optB86b-vdW run on MoTaC₂ in P4/mmm finished: E_form = -0.30 eV per atom
DFT (PBEsol) run on PbGa₄Si in R3m finished: E_form = 0.14 eV per atom
revTPSS run on Ga₃NPAs in P3m1 (remark: doubtful: it includes the strain energy of another functional's geometry) finished: E_form = -0.14 eV per atom
MACE-MPA-0 (machine-learned potential) run on Au₄C₃ in R3̄m (remark: doubtful: it includes the strain energy of another functional's geometry) finished: E_form = 1.61 eV per atom
PBE+D3(BJ) run on Li₃SI in R3 finished: E_form = -1.41 eV per atom
DFT (PBEsol) run on CuBa₂O₃ in Immm (remark: doubtful) finished: E_form = -2.04 eV per atom
rev-vdW-DF2 run on AgAuB2C2 in P-3m1 finished: E_form = 0.32 eV per atom
MS2 run on NbTaYLaO₈ in P2 (remark: doubtful: it includes the strain energy of another functional's geometry) finished: E_form = -3.38 eV per atom
rev-vdW-DF2 run on Sn2Ge2SeTe3 in Pm finished: E_form = -0.21 eV per atom
r²SCAN+rVV10 run on LiCu3O2 in Pn-3m (remark: doubtful: it includes the strain energy of another functional's geometry) finished: E_form = -0.47 eV per atom
DFT (PBEsol) run on ordered Hf₀.₅Ti₀.₅S₂ in Pmmn finished: E_form = -1.35 eV per atom
r2SCAN meta-GGA run on Nb₂HfBa₃O₉ in P4/mmm finished: E_form = -3.36 eV per atom